Calculated properties

According to CCSD(T)//ωB97X-D3(BJ), the gas-phase dissociative ionization e⁻ + MoMeCl5 → MoCl5 + CH3⁺ + 2 e⁻ (remark: not checked against measurements; some of this molecule's thresholds have a large triples correction) has a 0 K thermochemical limit for the reaction of 10.37 eV.